First-principles data

Formula	Case	Functional	Remark	(+2/+1) charge transition level above the VBM of In₀.₅Ga₀.₅As [eV]
ordinary bond between two As atoms in the near-interface region of Al₂O₃ on (001)-oriented, As-terminated In₀.₅Ga₀.₅As	1.2 Å into the In0.5Ga0.5As from interface 1, the upper As-terminated (001) face of In0.5Ga0.5As against Al2O3, at a site bonded to 1 As + 1 Ga + 1 In	HISS	one site in one model; one charge is only metastable; the same calculation in HSE06 missed its lab check	-0.19